Calculated properties

compound & space group & case & functional & result \\
\hline
Li$_{6}$NaO$_{8}$RbSi$_{2}$ & C2/m & negative charge carriers (e⁻) & HSE06 with spin–orbit coupling & thermopower at 900 K for a doping level of 1e+18 cm⁻³ -555 μV/K; thermopower at 900 K for a doping level of 1e+19 cm⁻³ -358 μV/K; thermopower at 900 K for a doping level of 1e+20 cm⁻³ -173 μV/K \\
RhGa3 & P42/mnm & holes & HSE06 with spin–orbit coupling & thermopower at 900 K for a doping level of 1e+18 cm⁻³ -3 μV/K; thermopower at 900 K for a doping level of 1e+19 cm⁻³ -3 μV/K; thermopower at 900 K for a doping level of 1e+20 cm⁻³ -1 μV/K; thermopower at 900 K for a doping level of 1e+21 cm⁻³ 11 μV/K \\
skutterudite As$_{12}$Os$_{4}$Th & - & valence-band holes & HSE06 with spin–orbit coupling & thermopower at 900 K for a doping level of 1e+18 cm⁻³ 247 μV/K; thermopower at 900 K for a doping level of 1e+19 cm⁻³ 306 μV/K; thermopower at 900 K for a doping level of 1e+20 cm⁻³ 156 μV/K \\
Au$_{2}$BaS$_{4}$Sn & I222 & valence-band holes & HSE06 with spin–orbit coupling & thermopower at 900 K for a doping level of 1e+18 cm⁻³ 569 μV/K; thermopower at 900 K for a doping level of 1e+19 cm⁻³ 372 μV/K; thermopower at 900 K for a doping level of 1e+20 cm⁻³ 184 μV/K; thermopower at 900 K for a doping level of 1e+21 cm⁻³ 49 μV/K \\